We ran r²SCAN on Mg2Cd (space group I41/amd) and found that its volume is 21 Å³ per atom. When HgZnGeSe4 (space group I-4) is calculated with r2SCAN+rVV10, the volume is 25 Å³ per atom. We ran rev-vdW-DF2 on MgI₂·2H₂O (space group C2/m, monoclinic) and found that its ΔEf is -1.1 eV/atom. We ran r2SCAN+rVV10 on BaAuBr (space group P-3m1, trigonal) and found that its ΔEf is -1.5 eV/atom.